DFT results

| compound | symmetry | functional | calculated Eg^dir [eV] | mass per unit volume [g cm⁻³] | decomposition energy (negative if stable) [meV/atom] |
|---|---|---|---|---|---|
| Cu3K3P2 | R-3m, No. 166 | HSEsol | 2.02 | 3.36 | -55 |